[r2SCAN meta-GGA] ScMg2Rh3 [P-3m1]: unscreened Drude plasma energy = 6.02 eV, lowest principal unscreened plasma frequency = 5.87 eV, lowest plasmon excitation energy = 13.12 eV, −Re(ε)/Im(ε) at a wavelength of 633 nm = 0.24, opaque-surface solar absorptance α_sol = 38 %, visible light transmittance of a 10 nm film = 30 %